Simulation summary

Compound & Space group & Case & Theory & Remark & Result \\
\hline
half-Heusler ScPdSb & F-43m, No. 216 & - & PBE & - & bulk modulus 99 GPa \\
trigonal Se & P3221 & +2.4% biaxial strain in the (11-20) plane & PBE+D3(BJ) & - & strain normal to the (11-20) plane -2.212 % \\
trigonal Zn$_{3}$S$_{2}$Se & P3m1, No. 156 & (0001) plane strained biaxially by +1.2% & PBEsol & - & volume 20.6 Å³/atom \\
orthorhombic Cd$_{5}$SSe$_{3}$Te & Imm2, No. 44 & - & HSE06 & - & calculated band gap 1.34 eV \\
tetragonal K$_{3}$HI$_{2}$ & P4/mmm, No. 123 & - & r²SCAN+D3(BJ) & doubtful: it includes the strain energy of another functional's geometry & formation energy -1.25 eV/atom \\
monoclinic TaNbCN & Cm, No. 8 & - & LDA & - & density of states within about 0.4 eV of the Fermi level 0.383 states/eV per atom \\
tetragonal FePt$_{2}$Ni$_{5}$ intermetallic & P4/mmm, No. 123 & - & PET-OMat-S (machine-learned potential) & without LO-TO splitting & highest zone-center phonon frequency 246 cm-1 \\
hexagonal TiSiC$_{2}$ & P6$_{3}$mc, No. 186 & - & PBE & doubtful & mean electronic relative permittivity 14.74 \\